Computed values

TaNbO5 [C2/m]; DFT-PBE (remark: doubtful: it includes the strain energy of another functional's geometry); energy relative to the composition-weighted average of Ta2O5 and Nb2O5 in their Cmmm forms: -0.420 meV/atom